First-principles data

Q: What does harmonic transition-state theory on RPBE//rev-vdW-DF2 give for the elementary step CH₃CH(CH₃)OH* ⟶ CH₃C(CH₃)OH* + H* on a Ru(0001) surface precovered with 2,4-dimethylpentadienyl (C7H11) at 1.3 nm⁻² (1.59 nm² cell, dmpd: 2,4-dimethylpentadienyl) (remark: may be too fast, as any rise to the separated fragments isn't counted; the reactant is unbound in this method, so this means little)?
A: The log10 of the forward rate constant in s⁻¹ at 200 °C is 1.0, the log10 of the forward rate constant in s⁻¹ at 300 °C is 3.0 and the log10 of the forward rate constant in s⁻¹ at 400 °C is 4.4.

Q: What does DFT-r2SCAN give for a Si dangling bond (backed by two Si and one Ge, a centre of the Pb family) near the interface of SiO₂/Si₀.₇₅Ge₀.₂₅(001) strained to Si (0.9 Å into the Si0.75Ge0.25 from interface 1, total charge 0, reaction: Si-H + NH3 → Si-NH2 + H2) (remark: one path at one site in one model; not checked against measurements)?
A: The EIS − [E(neutral passivated site) + E(NH₃, gas)] is -0.06 eV, the energy at the top of the reaction barrier, taking the isolated uncharged passivated site plus NH₃ in vacuum as zero is 1.38 eV and the energy of the final state with respect to the neutral passivated site alone and a free NH₃ molecule is 0.08 eV.